An O atom (bonded to 4 In; 3.19 Å from the defect) at interstitial H (charge +1; as a hydroxyl; nearest metals In at 2.3 Å, Ga at 2.4 Å, Ga at 2.7 Å, In at 3.0 Å and In at 3.2 Å) in amorphous In-Ga oxide (In:Ga = 2:1) was studied in r2SCAN (remark: not checked against measurements; a learned potential made the glass; without the cell's charged background, about 0.2 eV higher per unit of positive charge; with the core hole its sign may differ), where its initial-state O 1s core-level binding energy shift relative to the O average in the defect-free film equals 0.14 eV and its initial-state chemical shift of the O 1s XPS binding energy from the same atom's defect-free value equals 0.10 eV.
RhCl(PF₃)₂(ads) → Rh(PF₃)₂(ads) + Cl(ads) on Rh(111) at a CO precoverage of 7.6 nm⁻² (1.57 nm² cell) was studied in harmonic transition-state theory on RPBE//rev-vdW-DF2 (remark: may be too fast, as any rise to the separated fragments isn't counted), where its base-10 logarithm of the forward reaction rate constant in s⁻¹ at 200 °C equals 10.7, its base-10 logarithm of the forward reaction rate constant in s⁻¹ at 300 °C equals 11.1, its base-10 logarithm of the forward reaction rate constant in s⁻¹ at 400 °C equals 11.3 and its log10 γ (reaction probability per gas-phase collision with the surface, no blocking by the layer, 300 °C) equals -9.0.
Within ωB97M-V/C-PCM//B3LYP-D4 with no outer waters and a literature proton hydration energy, the aqueous-phase conversion of [In(CH₂N₅)(CH₃N₅)(OH)(H₂O)₃]⁺ to [In(CH₂N₅)₂(OH)(H₂O)₃] with release of H⁺ (ligand, in any protonation state: 5-aminotetrazolate) (remark: the same calculation in ωB97M-V/SMD missed its lab check) is found to have a pKa (25 °C) of 2.4.
Within B3LYP-D4/C-PCM with no outer waters, aqueous [TiO(C2H4O2)2(H2O)3]²⁺ (distorted octahedral, singlet, ligand bound by 2 carboxyl O, protonated at carboxyl O ×2; ligand, in any protonation state: acetate) is found to have a smallest bond length r(Ti–O) to a ligand carboxyl group of 2.037 angstrom, a length of the longest titanium–carboxyl oxygen bond of 2.054 angstrom, a Ti–O(oxido) bond length of 1.614 angstrom, a shortest Ti–Ow bond distance of 2.065 angstrom and a maximum Ti–O distance to coordinated water of 2.544 angstrom.
Within RPBE on rescaled r2SCAN geometries, a single F atom inserted into amorphous Ta₅₀C₂₅N₂₅ (mean over cells, without zero-point energy) (remark: not checked against measurements; a site's energy may be too low, if the glass itself settled; a most stable site has a host atom moved to another place, and a lower one may have been missed; the glass itself settled at a site, which makes this unsure; a learned potential made the glass) is found to have an energy of solution per solute atom at the most favorable site with respect to gas-phase F₂ of -3.22 eV.
A Zn atom (bonded to 4 O at 1.90 to 2.12 Å; 2.1 Å from the defect's centre; 5.5 Å into the amorphous In3GaZn2O8 from the interface) at an O vacancy (charge +2; 4.0 Å into the amorphous In3GaZn2O8 from the interface) in a stack of a-HfO₂-coated a-In₃GaZn₂O₈ was studied in r2SCAN ΔSCF on HSE06 geometries (remark: atoms' shifts narrowly missed their lab check; one small model of the interface; atoms move off their sites; the defect has rebonded away from its first site), where its Zn 2p binding energy shift relative to the average inside the defect-free amorphous In₃GaZn₂O₈ equals 0.58 eV.
the second transition state in the aqueous cleavage of the Ge-O bond of Ge(OH)3-OSiH3 (a cluster model of SiGe's oxide) by H3PO4 (6 further explicit waters, etchant at 1 mol/L, associative path; at this point: H transfer) was studied in B3LYP-D4/C-PCM, where its Ge–O(leaving group) distance equals 1.975 angstrom and its magnitude of the imaginary vibrational frequency equals 546 cm-1.
Within r2SCAN on HSE06 geometries, a complex of a substitutional zinc impurity at the aluminum site and a vacancy on the aluminum sublattice (Zn_{Al}–V_{Al}) in w-aluminium nitride (charge 0, spin 1, about Cs symmetry) (remark: the ground state is unsure; may be spin-contaminated) is found to have a net spin magnetization summed over all Al sites of 0.01 electrons, a net spin magnetization summed over all N sites of 2.01 electrons and a net spin magnetization summed over all Zn sites of -0.02 electrons.
Within PBEsol ΔSCF on r2SCAN+rVV10 geometries, a C atom (in C4H10AlO; bonded to H, O and 2 C) of reacted AlMe2(OiPr) (split into C4H10AlO (on Ga and O) and CH3 (on Ga)) on bare (010) β-Ga₂O₃ (coverage 0.73 per nm²) (remark: not checked against measurements; the surface is metastable, as it has a lower form; other products may be lower) is found to have a C 1s binding energy shift relative to C bonded to H, O and 2 C in gas-phase AlMe2(OiPr) of -0.01 eV.
Within G0W0@ωB97X-D3(BJ)//ωB97X-D3(BJ), gaseous PCl4 (name: phosphorus tetrachloride) (remark: not checked against measurements) is found to have an ionisation energy of occupied level 1, counted from the highest, degenerate levels grouped of 9.0 eV, an ionisation energy of occupied level 2, counted from the highest, degenerate levels grouped of 11.8 eV, an ionisation energy of occupied level 3, counted from the highest, degenerate levels grouped of 12.1 eV, an ionisation energy of occupied level 4, counted from the highest, degenerate levels grouped of 12.4 eV, an ionisation energy of occupied level 5, counted from the highest, degenerate levels grouped of 12.7 eV and an ionisation energy of occupied level 6, counted from the highest, degenerate levels grouped of 13.2 eV.
Within r2SCAN, an O atom (bonded to 2 In, 1 Ga and 1 Zn; 3.09 Å from the defect) at interstitial H (charge -1; as a hydroxyl; nearest metals Zn at 2.6 Å, In at 2.9 Å, In at 2.9 Å, Ga at 3.0 Å and In at 3.1 Å) in amorphous mixed oxide of indium, gallium and zinc in the atomic proportions 3:1:1 (remark: such values missed their lab check; a learned potential made the glass; it may ionize in a larger cell; metals trap two of the electrons, and in HSE06 such forms are almost never as stable as charge +1) is found to have a ¹⁷O NMR quadrupolar coupling parameter C_Q of 2.94 MHz and a quadrupolar asymmetry parameter ηQ of 0.46.
Within harmonic transition-state theory on optB88-vdW//rev-vdW-DF2, the step in which adsorbed CHCHCHCHCH and adsorbed O react to give adsorbed CHCHCHCHC and adsorbed OH on Pt(111) (remark: the same calculation in rev-vdW-DF2 missed its lab check on barriers) is found to have a log10 of the forward rate constant in s⁻¹ at 200 °C, per site at unit coverages of 0.5, a log10 of the forward rate constant in s⁻¹ at 300 °C, per site at unit coverages of 2.7, a log10 of the forward rate constant in s⁻¹ at 400 °C, per site at unit coverages of 4.3 and a common logarithm of the rate constant of the back reaction in s⁻¹ per site, at 300 °C and unit coverages of 2.1.
a perfect crystal of C11b MoSi2 (pulled normal to (112) at 0 K with the lateral lattice held and no shear, in its smallest cell, which allows no slip, tension positive) was studied in PBEsol, where its tensile stress at 16.5% strain equals 36.5 GPa, its tensile stress at 17.25% strain equals 36.4 GPa, its tensile stress at 18% strain equals 36.1 GPa, its tensile stress at 21% strain equals 33.3 GPa and its tensile stress at 24% strain equals 30.2 GPa.
Within PBEsol (partly with r2SCAN force constants) + T-matrix and Boltzmann transport, a substitutional aluminum impurity at the carbon site (Al_{C}) in 4H-carborundum (No. 186) (4H polytype, hexagonal (h) C site, charge +3, 2 unpaired electrons, Al relaxed off the site, like an interstitial beside a vacancy, no free-carrier scattering, averaged over directions) (remark: the same calculation in r2SCAN missed its lab check on dopants that give free carriers; the defect's scattering is probably a little low; leaves out scattering by the defect's spin or reorientation; from a small supercell, whose images affect the defect strongly) is found to have a κ_lat(300 K) at a defect concentration of 1×10¹⁷ cm⁻³ of 421 W/mK, a lattice thermal conductivity at 300 K for a defect concentration of 1 × 10¹⁸ cm⁻³ of 389 W/mK, a phonon thermal conductivity at 300 K and a defect density of 1 × 10¹⁹ cm⁻³ of 269 W/mK and a lattice thermal conductivity at 300 K for a defect concentration of 1 × 10²⁰ cm⁻³ of 121 W/mK.
Within HSE06, a complex of a substitutional silicon impurity at the yttrium site and a substitutional zirconium impurity at the yttrium site (Si_{Y}–Zr_{Y}) in cubic yttrium(III) oxide (No. 206) (charge +1, spin 1/2, on the Y site with 6 O at a mean 2.28 Å and the Y site with 6 O at a mean 2.28 Å, about C1 symmetry, nucleus: Zr with 6 O at 2.05 to 2.76 Å, part of the defect and with the most spin) (remark: hardly checked against measurements for such a metal; this charge is never the stable one; much of the isotropic part may be the PAW potential's error; the isotropic part is numerically unsure by about 3 MHz; the orbital term is left out, and may be large; the isotropic part lacks core polarization) is found to have a smallest-magnitude principal value of the ⁹¹Zr hyperfine tensor of -117 MHz, a ⁹¹Zr principal hyperfine coupling constant of intermediate magnitude of -128 MHz and a largest-magnitude principal value of the ⁹¹Zr hyperfine tensor of -161 MHz.
diffusion of the interstitial C in bulk NiSi2 was studied in RPBE (remark: the same calculation in r2SCAN missed its lab check), where its migration energy equals 0.45 eV.
Within HSE06, Sn on Ga's site next to interstitial F in wurtzite GaN (P63mc) (charge +1, spin 1/2, about C1 symmetry, nucleus: N with 4 Ga at 1.93 to 1.96 Å, 2.74 Å from the atom with the most spin) is found to have a l = 1 component of the spin population in the atom's PAW sphere of 0.057 electrons.
aqueous-phase [Cu(C₂H₄NO₂)(H₂O)] (distorted T-shaped, singlet, ligand bound by 1 O on N and 1 carbonyl O, protonated at amide N; ligand, in any protonation state: acetohydroxamate) was studied in B3LYP-D4/C-PCM with no outer waters, where its bond length r(O-H) at the H bearing the most positive charge equals 0.972 angstrom, its ZPVE equals 240.9 kJ mol⁻¹ and its coordination number of copper equals 3.
Within r2SCAN on HSE06 geometries, a substitutional molybdenum impurity at the aluminum site (Mo_{Al}) in sapphire (aluminium oxide) (charge +1, spin 1, about C1 symmetry, nucleus: Mo with 6 O at 1.94 to 2.05 Å, part of the defect and with the most spin) (remark: not checked against measurements) is found to have a CQ(⁹⁵Mo) of -8.57 MHz.
Within rev-vdW-DF2//r2SCAN+rVV10, the reaction Si2H5* + H* → SiH2* + SiH4(g) (elimination from an adsorbed fragment; the group's SiH3 leaves with the other site's H, and its Si atom bonds to that site) at neighbouring atoms of two dimers in one row (Ge-Si2H5 and Ge-H) on otherwise H-covered Ge(001)-2×1 (2.56 nm² cell) (remark: not checked against measurements) is found to have a reaction energy ΔEr to the isolated products of 0.88 eV, an E_rxn, adsorbed final state, no desorption of 0.70 eV and a desorption energy of the volatile product of 0.17 eV.
A complex of a substitutional hafnium impurity at the indium site and a substitutional lithium impurity at the zinc site (Hf_{In}–Li_{Zn}) in indium gallium zinc oxide (No. 10) (Ga and Zn ordered in rows, charge +1, spin 1/2, on the In site with 6 O at a mean 2.19 Å, about C1 symmetry, nucleus: Ga with 5 O at 1.86 to 2.11 Å, 1.97 Å from the atom with the most spin, the lower in isotropic coupling's size of 2 such) was studied in DD-PBE0 on HSE06 geometries, where its ⁶⁹Ga quadrupole coupling constant equals 22.7 MHz and its Voronoi spin population of the atom equals -0.010 electrons.
AlP:C (F-43m, N_C = 3.8×10²⁰ cm⁻³, 1.56% of Al sites) (periodic array of neutral dopants, at the undoped r2SCAN lattice, no spin-orbit coupling) was studied in TASK on r2SCAN geometries (remark: not checked against measurements), where its calculated ⟨E⟩ − Ev of the majority-spin impurity band in the bandgap equals 1.76 eV, its calculated minimum energy E_min of the impurity-derived majority-spin gap states (vs. VBM) equals 1.53 eV, its calculated E_top − E_VBM of the majority-spin in-gap impurity band equals 1.82 eV, its occupied fraction of the impurity-derived majority-spin gap states equals 97 %, its dopant (C) contribution to the spin-majority defect band in the gap equals 25 % and its weight of the majority-spin in-gap impurity band on the neighbors of C equals 43 %.
gaseous Co(CO)3(NO) (name: tricarbonyl(nitrosyl)cobalt) was studied in binary-encounter-Bethe (BEB) theory on G0W0 levels//ωB97X-D3(BJ) (remark: not checked against measurements; spin-contaminated), where its Maxwellian EII rate coefficient at kT_e = 2 eV equals 3.9e-16 m³/s, its Maxwellian EII rate coefficient at kT_e = 3 eV equals 2.6e-15 m³/s, its Maxwellian EII rate coefficient at kT_e = 5 eV equals 1.6e-14 m³/s and its Maxwellian EII rate coefficient at kT_e = 10 eV equals 8.7e-14 m³/s.
Within RPBE, diffusion of the pair of substitutional Cl and a vacancy on Al sites along the coincidence interface of Al3Sc(111) with Ti-terminated TiN(111) (matched at 1:4 surface cells, rotated by 0°, TiN strained by -3.4% and -3.4%) (remark: the same calculation in r2SCAN missed its lab check; an idealized interface) is found to have an energy barrier to migration along [10-1] of 1.45 eV, an energy barrier to migration along [-12-1] of 1.45 eV, a minimum migration barrier over directions, relative to the bulk value of 0.04 eV and a migration barrier in the easiest direction minus the bulk's, plus the segregation energy of 0.08 eV.